DFT results

With DD-PBE0 on HSE06 geometries, we obtain for a chlorine–vacancy defect pair (Cl_O–V_O) in baddeleyite (zirconium(IV) oxide) (charge -2, spin 1/2, on the O site with 4 Zr at a mean 2.21 Å and the O site with 3 Zr at a mean 2.09 Å, about C1 symmetry, nucleus: Zr with 6 O at 2.08 to 2.28 Å, 3.28 Å from the atom with the most spin) (remark: hardly checked against measurements for such a metal; much of the isotropic part may be the PAW potential's error; the isotropic part is numerically unsure by about 3 MHz; the orbital term is left out, and may be large; the isotropic part lacks core polarization) an isotropic ⁹¹Zr hyperfine coupling a of -1.32 MHz.